Computed values

compound; system; theory; remark; dNN of W [Å]
interstitial metal atom, W, in a-SiN:H with hydrogen concentration of 20 at.%; charge 0, mean over cells' lowest sites; DFT-r2SCAN; "this method missed its lab check; the glass is a bond-switching model"; 1.73
an extra W atom in hydrogenated amorphous carbon (a-C:H) with 36% H; charge +1, mean over cells' lowest sites; DFT-r2SCAN; "this method missed its lab check; the glass is a bond-switching model"; 2.08